Calculated properties

crystal & space group & system & theory & remark & result \\
\hline
clean (0001) surface of ruthenium & - & band of the bend of CH bonded to two C, Pt and Ru (the 7th highest in wavenumber of 8 such; 2 modes per cell) at the reacting site after the step Pt(MeCp)Me3 → C9H15Pt* + H* (Pt(MeCp)Me3 dissociates at a C-H bond of the ring's methyl), 1.0 nm² cell & PBEsol & not checked against measurements; the product may have lower forms & IR intensity per cell with the field normal to the surface 2.8 km/mol \\
BN & F-43m & La on B's site, charge +2, no free-carrier scattering & r2SCAN + T-matrix and Boltzmann transport & this method missed its lab check on dopants that give free carriers; the defect's scattering is probably a little low; rough, as it's largely extrapolated to long waves & lattice thermal conductivity κ$_L$ (300 K, 1e21 defects/cm³) 59.1 W/(m K) \\